DFT results

According to r²SCAN, a Ga atom (neighbours O at 1.83, 1.85 and 1.93 Å; nearest metal Zn at 2.96 Å; 1.9 Å from the defect) with the most spin in its sphere at an O vacancy holding one H (charge 0; as H on metal; the missing O was bonded to 2 Ga and 1 Zn; nearest metals Ga at 1.7 Å, Ga at 1.9 Å, Zn at 2.0 Å, Zn at 3.1 Å and Ga at 3.3 Å) in amorphous Ga-Zn oxide (Ga:Zn = 2:1) (remark: not checked against measurements; a learned potential made the glass; it may ionize in a larger cell; this method's Ga and In couplings were 30 to 70% too small in two measured radicals; the isotropic part lacks core polarization; this form is never the stable one in HSE06) has an isotropic hyperfine parameter for ⁶⁹Ga of 2960 MHz, a principal ⁶⁹Ga hyperfine coupling constant of smallest magnitude of 2881 MHz, a principal ⁶⁹Ga HFCC (middle in magnitude) of 2883 MHz and a largest-magnitude ⁶⁹Ga A-tensor principal component of 3116 MHz.

At the LAK on r²SCAN geometries level, a Ga atom (neighbours O at 1.80, 1.86 and 1.87 Å; nearest metal Zn at 2.62 Å; 2.28 Å from the defect) with the most spin in its sphere at an O vacancy holding one H (charge 0; as H on metal; the missing O was bonded to 2 Ga and 2 Zn; nearest metals Zn at 2.0 Å, Zn at 2.1 Å, Ga at 2.1 Å, Ga at 2.3 Å and Zn at 3.1 Å) in a-In–Ga–Zn–O with cation ratio In:Ga:Zn = 1:3:6 (remark: not checked against measurements; a learned potential made the glass; the isotropic part lacks core polarization; this form is never the stable one in HSE06) shows an isotropic hyperfine parameter for ⁶⁹Ga of 1373 MHz, a principal ⁶⁹Ga hyperfine coupling constant of smallest magnitude of 1298 MHz, a principal ⁶⁹Ga HFCC (middle in magnitude) of 1303 MHz and a largest-magnitude ⁶⁹Ga A-tensor principal component of 1519 MHz.